Task: estimate the r2SCAN+U result for MgFeCl4 (Fdd2, orthorhombic).
Answer: largest altermagnetic splitting 0.30 eV, mean altermagnetic splitting 0.042 eV and lead of the best altermagnetic order over the best other 1.6 meV per magnetic atom

Q: What does r2SCAN meta-GGA give for CuFeO(AsO4) (C2/c)?
A: The largest altermagnetic splitting is 0.31 eV, the mean altermagnetic splitting is 0.077 eV and the lead of the best altermagnetic order over the best other is 13.5 meV per magnetic atom.

Q: What does r2SCAN+rVV10 give for KTcF5 (C2/c)?
A: The largest altermagnetic splitting is 0.03 eV, the mean altermagnetic splitting is 0.007 eV and the lead of the best altermagnetic order over the best other is -0.1 meV per magnetic atom.

Q: What does r2SCAN+U give for NaNiF3 (sodium nickel trifluoride) (R3c, rhombohedral)?
A: The largest altermagnetic splitting is 0.10 eV and the lead of the best altermagnetic order over the best other is 13.9 meV per magnetic atom.

Q: What does r2SCAN+rVV10 give for RbRu2O5F (Cm, monoclinic)?
A: The largest altermagnetic splitting is 0.27 eV, the mean altermagnetic splitting is 0.086 eV and the lead of the best altermagnetic order over the best other is 0.0 meV per magnetic atom.

Q: What does r2SCAN meta-GGA give for Cu(OH)F (Pna21)?
A: The largest altermagnetic splitting is 0.21 eV, the mean altermagnetic splitting is 0.032 eV and the lead of the best altermagnetic order over the best other is 1.3 meV per magnetic atom.

Q: What does r2SCAN+U give for CoF3 (cobaltic fluoride) (C2/c, monoclinic)?
A: The largest altermagnetic splitting is 0.26 eV, the mean altermagnetic splitting is 0.056 eV and the lead of the best altermagnetic order over the best other is 29.1 meV per magnetic atom.

Task: estimate the r2SCAN meta-GGA result for AgF2 (argentic fluoride) (Cmce, orthorhombic).
Answer: largest altermagnetic splitting 0.17 eV, mean altermagnetic splitting 0.040 eV and lead of the best altermagnetic order over the best other 0.6 meV per magnetic atom